crystal & symmetry & case & theory & remark & substitution energy E_sub [eV] \\
\hline
Pt5Au3 & I4/mmm & Ag substituting for Au (next to 4 Au and 8 Pt), 1 in 12 & r2SCAN & - & -0.28 \\
Zr4HfC2N3 & Cm, monoclinic & phosphorus on the carbon site (next to 2 Hf and 4 Zr), site fraction 1/6 & PBEsol & doubtful: it includes the strain energy of another functional's geometry & 1.18 \\
TiGeO4 & Pnc2, orthorhombic & bismuth on the titanium site, site fraction 1/4 & RPBE & doubtful: it includes the strain energy of another functional's geometry & 7.23 \\
PbGeSi14 & P-42m & Ga substituting for Si (site 5 of 5), 1 in 28 & PBEsol & doubtful: it includes the strain energy of another functional's geometry & 0.22 \\
C15 Bi2Rb & - & cesium on the rubidium site, site fraction 1/8 & PET-OMat-S (machine-learned potential) & - & 0.01 \\
MoWS3Se & Cm, monoclinic & rhenium on the molybdenum site (next to 5 S and 1 Se), site fraction 1/4 & PBEsol & doubtful: it includes the strain energy of another functional's geometry & 1.70 \\
zinc-blende GaN & F-43m, cubic & oxygen on the nitrogen site, site fraction 1/16 & PBE & doubtful & -1.06 \\
3R-CaSi2 & R-3m, rhombohedral & germanium on the silicon site, -1.2% (0001) epitaxial strain, dopant fraction 1/32 & PET-OMat-S (machine-learned potential) & - & -0.06 \\